Simulation summary

Formula & Functional & Remark & Result \\
\hline
GaAs$_{0.5}$P$_{0.0625}$Sb$_{0.4375}$/Hg$_{0.4375}$Cd$_{0.3125}$Mg$_{0.25}$S heterojunction, pseudomorphic on GaP$_{0.4375}$Sb$_{0.5625}$(110) & HSE06 + spin-orbit coupling & this method failed a lab check: barrier for electrons & conduction band offset ΔE$_{c}$ (positive if lower in GaAs$_{0.5}$P$_{0.0625}$Sb$_{0.4375}$) -0.597 eV \\
CuBr(110) covered by AlAs(110) & r²SCAN+rVV10 with dielectric-dependent hybrid r²SCAN band edges & not checked against measurements & valence band offset ΔE$_{v}$ (positive if lower in CuBr) 0.58 eV; conduction band offset ΔE$_{c}$ (positive if lower in CuBr) 0.14 eV \\
Hg0.3125Cd0.6875S0.125Te0.875/InSb on InSb(110) & HSE06 + spin-orbit coupling & this method failed a lab check: barrier for electrons & conduction band offset ΔE$_{c}$ (positive if lower in Hg$_{0.3125}$Cd$_{0.6875}$S$_{0.125}$Te$_{0.875}$) 0.083 eV \\
AgGaTe$_{2}$(110) with a BaHBr(001) overlayer & r²SCAN+rVV10 & - & ideal work of separation (W$_{sep}$) 0.24 J/m2; shortest nearest-neighbor distance across the interface 2.76 Å; interface dipole potential -0.20 eV \\
WC(10$\bar{1}$0) with a LaOF(001) overlayer & r²SCAN+rVV10 & this method missed its lab check & out-of-plane high-frequency dielectric constant of the film 3.15 \\
BaTe(100) with a Ca$_{3}$WO$_{6}$(001) overlayer & r²SCAN+rVV10 & - & ideal work of separation (W$_{sep}$) 0.66 J/m2; shortest nearest-neighbor distance across the interface 2.53 Å; interface dipole potential -0.97 eV \\
CaZn$_{2}$As$_{2}$(0001) with a cubic C(110) overlayer & r²SCAN+rVV10 & - & shortest nearest-neighbor distance across the interface 2.05 Å \\
PtSeS/HfSeS heterobilayer & r²SCAN+rVV10 with HSE06 band edges & - & conduction band offset ΔE$_{c}$ (positive if lower in HfSeS) 0.129 eV \\
Ge(110)–CaGe interface & r2SCAN meta-GGA & - & interfacial energy per unit area (γ$_{int}$) 0.50 J/m2 \\
La$_{4}$Ti$_{3}$O$_{12}$(10$\bar{1}$4) with a cubic ZnS(100) overlayer & r²SCAN+rVV10 & - & ideal work of separation (W$_{sep}$) 1.03 J/m2; shortest nearest-neighbor distance across the interface 1.99 Å; interface dipole potential 1.92 eV \\
RbSmO$_{2}$(0001) covered by 4H SiC(0001)A & r²SCAN+rVV10 with HSE06 band edges & 4f levels left out & valence band offset ΔE$_{v}$ (positive if lower in RbSmO$_{2}$) -1.86 eV; conduction band offset ΔE$_{c}$ (positive if lower in RbSmO$_{2}$) -3.60 eV \\
cubic GeTe(110) covered by RbO(001) & r²SCAN+rVV10 with HSE06 band edges & - & valence band offset ΔE$_{v}$ (positive if lower in GeTe) -0.45 eV; conduction band offset ΔE$_{c}$ (positive if lower in GeTe) 2.77 eV \\